Computed values

According to optPBE-vdW, MnGaAl3 [No. 74] (+1.5% biaxial strain in the (001) plane, other dimensions held) has a magnetic moment per atom of 0.12 μB per atom.

At the PBEsol level, LiAlTiSe4 [I-4] shows a cell volume per atom of 25.2 Å³/atom.

At the HSE06 level, Mg2Ge2SbPAs2 [No. 1] shows a crystallographic density Dx of 4.058 g/cm3, a mean nearest-neighbour (NN) spacing of 2.472 angstrom, a unit-cell edge length a of 6.019 angstrom, a unit-cell parameter b of 6.028 angstrom, a lattice constant c of 11.20 angstrom and a mean distance between the germanium site and the 4 closest atoms of 2.463 angstrom.

According to HSE06, UCo4Ga [No. 216] has an electronic DOS in a window of about ±0.2 eV centered on the Fermi energy of 0.565 states/eV per atom.

According to PET-OMat-S (machine-learned potential), ordered AlAs0.75Sb0.25 [No. 160] (-1% uniaxial strain along [0001]) has an energy relative to the unstrained structure of 0.925 meV per atom and a σ_uniaxial (tensile > 0) of -1.169 GPa.

At the PET-OMAD-S (machine-learned potential) level, TiSi2O6 [No. 21] (at 5 GPa) shows a cell volume per atom of 15.0 Å³/atom.

At the r²SCAN level, Pt2AgAuGa4 [No. 6] (+2% biaxial strain in the (010) plane) shows an electronic DOS in a window of about ±0.2 eV centered on the Fermi energy of 0.230 states/eV per atom and a direction-averaged in-plane stress σip (positive for tension) of 2.359 GPa.

Experimentally, Nb2O5 (orthorhombic, Pbam) at ambient pressure has a band gap of 3.5 eV. According to DD-RSH-CAM, niobium(V) oxide [No. 2] (at 8 GPa) has a calculated minimum vertical band gap of 4.351 eV.

At the r²SCAN+SOC level, Pb2NiF6 [No. 164] shows a largest on-site spin moment of 1.738 μ_B and a magnitude of the largest atomic orbital magnetic moment of 0.088 μ_B.

At the LDA level, Pt5AlGe [P4/mmm] shows an electronic DOS in a window of about ±0.2 eV centered on the Fermi energy of 0.451 states/eV per atom.

At the r²SCANh level, Ga4Al2PSb5 [No. 146] (-1.5% biaxial strain in the (10-10) plane) shows a calculated minimum vertical band gap of 0.731 eV.

According to HSE06+D3(BJ), HfZrI4Cl2 [No. 5] (+2% biaxial strain in the (001) plane) has a calculated bandgap of 0.59 eV.

According to r²SCAN, Mn2SSe [I41/amd] (remark: not the ground state) has an electronic DOS in a window of about ±0.2 eV centered on the Fermi energy of 0.094 states/eV per atom, a DOS spin polarization near EF of 38.06 % and a largest on-site spin moment of 4.509 μ_B.

At the HISS level, C16H6F4N2O2 [P21/c] shows a calculated minimum vertical band gap of 1.917 eV.

According to r²SCAN, Sc2InGaO6 [No. 146] (+0.75% uniaxial strain along [11-20]) has a unit-cell edge length a of 5.299 angstrom, a lattice constant c of 14.17 angstrom, a crystallographic density Dx of 5.325 g/cm3, a mean nearest-neighbour (NN) spacing of 2.029 angstrom, a shortest center-to-vertex distance in the Sc coordination polyhedron of 2.056 angstrom and a maximum first-shell bond length around scandium of 2.203 angstrom.

According to r²SCAN+D3(BJ), C6F6 [No. 14] has a bulk modulus K of 10 GPa.

According to G0W0+BSE, AgNbWO6 [P-421m] has a binding energy of the lowest zero-momentum exciton of 0.598 eV, a reflectivity at 589 nm of 18.16 % and a n(589 nm) of 2.485.

According to r²SCAN, ZrTa7 [No. 123] has an electronic DOS in a window of about ±0.2 eV centered on the Fermi energy of 1.411 states/eV per atom.

At the PBEsol+SOC level, UB2C [R-3m] (remark: doubtful) shows a magnetic moment per atom of 0.29 μB per atom.

As measured, Na2H4BO4Cl (P4/nmm) has a refractive index of 1.503 (teepleite, at 589 nm, along c). At the EV93 level, teepleite (Na2H4BO4Cl) shows a mean electronic dielectric constant ε∞ of 2.307, a direction-averaged n(0) of 1.519 and a birefringence n∥ − n⊥ relative to the optic axis of -0.023.

At the r²SCAN level, Hg4SSe2Te [C2] shows a crystallographic density Dx of 7.721 g/cm3, a mean nearest-neighbour (NN) spacing of 2.648 angstrom, a unit-cell edge length a of 8.817 angstrom, a unit-cell parameter b of 24.78 angstrom, a lattice constant c of 6.230 angstrom and an interaxial angle β in the conventional cell of 134.9 deg.

According to PBEsol, Nb2IrGe2 [No. 127] has an electronic DOS in a window of about ±0.2 eV centered on the Fermi energy of 0.852 states/eV per atom.

At the PBEsol+DMFT level, Cr2NiAu [No. 123] (+1.2% uniaxial strain along [110]) shows a calculated bandgap of 0.00 eV.

According to HSE06, Mg6CuGa2 [No. 189] (remark: without LO-TO splitting) has a top zone-centre optical mode of 257 1/cm.

According to BEEF-vdW, PdRuF6 [No. 147] has a magnetic moment per atom of 0.05 μB per atom.

At the GAM level, Ti3TaTl2C2 [No. 156] shows a calculated bandgap of 0.00 eV.

According to PBEsol, ZrCrSi4C6 [Pmm2] has a magnetic moment per atom of 0.02 μB per atom.

At the PBEsol level, Hf2Nb3MoN6 [No. 38] (-1% biaxial strain in the (001) plane) shows a cell volume per atom of 10.5 Å³/atom.

According to r²SCAN+D3(BJ), C18H10Cl2N2O4 [No. 14] has an enthalpy of formation of -0.22 eV per atom.

At the PBEsol level, Ag2CdSnSTe3 [No. 9] shows a bulk modulus K of 45 GPa.

According to r²SCAN, EuCoZn3 [No. 221] (at 15 GPa) has a cell volume per atom of 16.6 Å³/atom.

According to PET-OMat-S (machine-learned potential), Cu2FeAl [No. 225] (remark: not the ground state) has an enthalpy of formation of -0.04 eV per atom.